Simulation summary

[PBEsol at r2SCAN's lattice] 4H-SiC, N–C defect pair (NC–CSi), 4H polytype, charge state +1, point group Cs: average distance between the defect C atom and 3 neighboring C atoms = 1.524 angstrom, mean N–Si distance (defect N to 3 Si neighbours) = 1.786 angstrom